Simulation summary

compound, symmetry, functional, result
Y15RuAu16, "Fm-3m, cubic", DFT-r2SCAN, "lowest optical vibration at Γ 6 cm⁻¹; highest vibration at Γ, without the longitudinal shift 185 cm⁻¹"
1T-hafnium(IV) sulfide, "P-3m1, trigonal", r2SCAN+rVV10, "lowest optical vibration at Γ 158 cm⁻¹; highest vibration at Γ, with the longitudinal shift 335 cm⁻¹"
MnFeGa, "P6_3/mmc, hexagonal", DFT-r2SCAN, "lowest optical vibration at Γ 106 cm⁻¹; highest vibration at Γ, without the longitudinal shift 315 cm⁻¹"
Gd3GaO6, "Cmc2_1, orthorhombic", DFT-r2SCAN, lowest optical vibration at Γ 71 cm⁻¹
CaPd2Si2, "I4/mmm, tetragonal", DFT-r2SCAN, "lowest optical vibration at Γ 111 cm⁻¹; highest vibration at Γ, without the longitudinal shift 383 cm⁻¹"
Nb36PtGa17C18, "P-6m2, hexagonal", DFT-r2SCAN, "lowest optical vibration at Γ -27 cm⁻¹; highest vibration at Γ, without the longitudinal shift 640 cm⁻¹"